ordered Ge₀.₂₅Si₀.₇₅O₂ (C2), under 9 GPa / PBEsol / effective mass of electrons: 0.51 m0
Zn₅MgO₆ (R3), +2% biaxial strain parallel to (0001) / PBE / effective mass of electrons: 0.20 m0
Al2TaBiO8 (P2) / r2SCAN+rVV10 / effective mass of electrons: 0.64 m0
TiSiO4 (Cmmm) / PBE / effective mass of electrons: 0.82 m0
Zr₂PbCaO₆ (Pmm2) / r2SCAN+rVV10 (remark: doubtful) / effective mass of electrons: 0.85 m0
ordered Sn₀.₇₅Si₀.₂₅O₂ (R3̄) / PBE / effective mass of electrons: 0.18 m0
Mo₃WS₆Te₂ (Imm2), +1.5% biaxial strain parallel to (010) / r2SCAN+D3(BJ) / effective mass of electrons: 0.49 m0
ordered Zr₀.₅Hf₀.₅O₂ (P2₁) / LDA / effective mass of electrons: 1.29 m0
4H-GaSe, +1% [112̄0] uniaxial strain / rev-vdW-DF2 / effective mass of electrons: 0.09 m0 [measured: unstrained GaSe (phase not stated): electron mass = 0.5 m_e (in the basal plane)]
GaAuBr₄ (C2/m) / LDA / effective mass of electrons: 0.47 m0
ScAlO3 (R3c) / PBEsol (remark: doubtful) / effective mass of electrons: 2.77 m0
ScAlN2 (P4/mmm), -1.5% biaxial strain in the (100) plane / r2SCAN / effective mass of electrons: 0.28 m0
In₂AlSc₅N₈ (P2), -2.25% biaxial strain parallel to (001) / mBJ (remark: doubtful) / effective mass of electrons: 0.57 m0
TiZrS₂Se₂ (P3m1) / r2SCAN+rVV10 / effective mass of electrons: 0.74 m0
LiBiTi2O6 (R3), +2% biaxial strain in the (0001) plane, other dimensions held / PBEsol (remark: doubtful) / effective mass of electrons: 0.95 m0
Y₂GeSiO₇ (C2/m), ordering with C2/m symmetry, 100% of pairs unlike / PBEsol / effective mass of electrons: 0.48 m0
defect chalcopyrite Ga₂ZnS₄ / SCAN / effective mass of electrons: 0.24 m0
ordered PbS₀.₃₇₅Se₀.₆₂₅ (Pm), +0.8% biaxial strain parallel to (001) / PBEsol (remark: doubtful) / effective mass of electrons: 0.12 m0
TaScO₄ (I4̄m2) / r2SCAN (remark: doubtful) / effective mass of electrons: 0.52 m0
TiSnPb₂O₆ (Fm3̄m) / r2SCAN+SOC / effective mass of electrons: 0.31 m0
pyrochlore La2Ti2O7 (Fd-3m), +3% biaxial strain in the (001) plane, other dimensions held / r2SCAN / effective mass of electrons: 0.98 m0
TaSbO5 (Amm2) / PBE / effective mass of electrons: 0.51 m0
W₂SSeTe₂ (P3m1) / LDA / effective mass of electrons: 0.44 m0
LiCaAs (P6̄2m) / MS2 / effective mass of electrons: 0.32 m0